First-principles data

TiSe2O6 in P21/c by PBE0-1/3 -> 50th-percentile optical transition energy 9.740 eV
cubic KTO, point defect As<sub>Ta</sub>, 25% As by revTPSS -> 50th-percentile optical transition energy 6.075 eV
BaAu2SiS2Se2 in P21212 by GGA-PBEsol -> 50th-percentile optical transition energy 4.666 eV
CaMgTe2Mo2O12 in P-4 by DD-r2SCANH -> 50th-percentile optical transition energy 9.171 eV
HfZrSi<sub>2</sub>C<sub>4</sub> in P3m1, No. 156 by SCAN -> 50th-percentile optical transition energy 4.173 eV
Lu<sub>4</sub>Te<sub>3</sub>SO<sub>3</sub> in C2, No. 5 by HSE (remark: doubtful: the k-mesh, or the interpolation on it, may be too coarse) -> 50th-percentile optical transition energy 3.280 eV
La4Cu4S7O in R3m by PBEsol0 -> 50th-percentile optical transition energy 6.869 eV
Li3VS3Se in R3m by HSEsol -> 50th-percentile optical transition energy 5.877 eV